Calculated properties

Cd2GaTaAs4 in Pmm2, No. 25
functional: r2SCAN
Voigt–Reuss–Hill shear modulus: 18.16 GPa
aggregate Young's modulus Y (VRH): 49.63 GPa
Poisson's ratio νH in the Hill approximation: 0.366
polycrystalline longitudinal sound velocity: 3.732 km/s
vt (polycrystal): 1.714 km/s